Compound; Theory; Remark; ΔG_ads (harmonic approximation, 200 °C, 10 Pa) [eV]; ΔG_ads (harmonic approximation, 300 °C, 10 Pa) [eV]; ΔG_ads (harmonic approximation, 400 °C, 10 Pa) [eV]
SiCl2* on Si-terminated C54-TiSi2(111); r2SCAN+rVV10//rev-vdW-DF2; the same calculation in rev-vdW-DF2 missed its lab check on binding energies; -0.93; -0.67; -0.42
HCOOH(ads) on Mo(110); rev-vdW-DF2; this method missed its lab check on binding energies; -0.37; -0.10; 0.17
SiCl3N(CH3)2 adsorbed on Si-terminated tetragonal MoSi2(112); optB88-vdW//rev-vdW-DF2; the same calculation in rev-vdW-DF2 missed its lab check on binding energies; 0.41; 0.70; 0.98
NHNH(ads) on Rh(111); r2SCAN+rVV10//rev-vdW-DF2; "the same calculation in rev-vdW-DF2 missed its lab check on binding energies; the slab's lower magnetic state isn't used"; -0.99; -0.73; -0.48
CH3(ads) on Ru(0001); rev-vdW-DF2; this method missed its lab check on binding energies; -1.27; -1.02; -0.78
CH2CO(ads) on Ir(211); RPBE//rev-vdW-DF2; the same calculation in rev-vdW-DF2 missed its lab check on binding energies; -0.29; -0.04; 0.21